First-principles data

CsRb3Li2In2Cl12 (R3m)
functional: SevenNet-0 (machine-learned potential)
formation energy from the elements: -1.71 eV atom⁻¹

Ge2BiSbTe5 (R3m)
functional: DFT-LDA
formation energy from the elements: -0.10 eV atom⁻¹

SnGeO4 (P2)
functional: r²SCAN+D3(BJ)
remark: doubtful: it includes the strain energy of another functional's geometry
formation energy from the elements: -1.62 eV atom⁻¹

orthorhombic GaAlIn6P2Sb6 (Imm2)
functional: PET-MAD-S 1.6+D3(BJ) (machine-learned potential)
formation energy from the elements: -0.22 eV atom⁻¹